MgO (Fm-3m), S on O's site, charge 0 by r2SCAN => mean Bader charge per atom for 6 Mg atoms lying 2.3 Å from the defect center 1.65 e, mean Bader charge per atom for 10 O atoms lying 3.0 Å from the defect center -1.67 e, net atomic charge from Bader analysis for one O atom 4.2 Å from the center of the defect -1.67 e, mean Bader charge per atom for 5 O atoms lying 4.3 Å from the defect center -1.67 e